First-principles data

Zr₄Rh₄Bi₃Sb in P-43m / HSE06 (remark: doubtful: it includes the strain energy of another functional's geometry) / energy of mixing from ZrRhSb and ZrRhBi in the F-43m structure 1.525 meV/atom
Zr₂Rh₂BiSb in P-4m2 / vdW-DF3-opt1 / energy of mixing from ZrRhSb and ZrRhBi in the F-43m structure 2.088 meV/atom